r2SCAN+rVV10 gives Ag_Cu at the θ-CuAl<sub>2</sub>(001) (Al-terminated)/bilayer-graphene coincidence interface (one solute per 1.08 nm² of interface, 3:20 surface-cell match, rotation angle 15°, graphene under 3.5% and -0.4% in-plane strain) (remark: not checked against measurements; an idealized interface, with no sites tried inside the graphene) a segregation energy from a substitutional site in bulk CuAl2 (negative if bound) (most stable site) of -0.43 eV.